Simulation summary

[DFT (PBEsol)] Sr2SnTiO6 (space group Pmm2, no. 25): energy of formation = -2.8 eV/atom
[DFT (PBEsol)] ReFeAs (space group P-62m, no. 189), at 10 GPa: calculated band gap = 0.0 eV